| compound | symmetry | case | method | remark | work function φ [eV] |
|---|---|---|---|---|---|
| Sb4SSeTe4 | - | Sn substituting for Sb (site 4 of 4) in a sheet, 1 in 8 | GGA-PBEsol | doubtful | 5.46 |
| tetragonal NiCoSi4 | P4/mmm, #123 | (101) surface plane, 6.2 Å film | WC | - | 4.99 |
| tetragonal ZnBeCaGe2 | P4/nmm, #129 | (100) surface plane, 6.1 Å film | DFT-LDA | - | 4.43 |
| orthorhombic Fe2MoB4 | Immm, #71 | (001) surface plane, 12.5 Å film | GGA-PBEsol | - | 4.69 |